Simulation summary

crystal, space group, case, method, remark, surface energy [J/m2]
MoYRa2O6, Fm-3m, "(110) face, thickness t = 8.9 Å", r2SCAN meta-GGA, -, 1.29
AuCsS, Cmcm, "(010) face, thickness t = 8.4 Å", DFT-LDA, -, 0.29
Sn4Pt3, C2/m, "(110) face, thickness t = 8.0 Å", DFT-LDA, doubtful: it includes the strain energy of another functional's geometry, 1.25
FrLiZnPo2, I-4m2, "(100) surface, 4.6 Å film", PET-MAD-S 1.6 (machine-learned potential), -, 0.27
MnPdSrGe2, I-4m2, "(100) face, thickness t = 8.5 Å", GGA-PBEsol, -, 1.23
MoWC, P-3m1, "(10-10) face, thickness t = 7.9 Å", MACE-MPA-0 (machine-learned potential), -, 3.09
MnFe, R-3m, "(11-20) surface, 6.1 Å film", GGA-PBEsol, "doubtful: the cells may be in different spin or electronic states, so their differences needn't come from the stated change", 3.21
NbAu2, Cmcm, "(001) surface, 9.6 Å film", HSE06 hybrid DFT, doubtful: it includes the strain energy of another functional's geometry, 1.08